LAK on r²SCAN geometries run on InGaZnO₄ with an amorphous structure, O atom (bonded to 2 In, 1 Ga and 1 Zn at 1.89 to 2.30 Å), quenched sample no. 1, free of defects (remark: such values missed their lab check; a learned potential made the glass) finished: electric quadrupole coupling constant C_Q of the O-17 nucleus = -2.64 MHz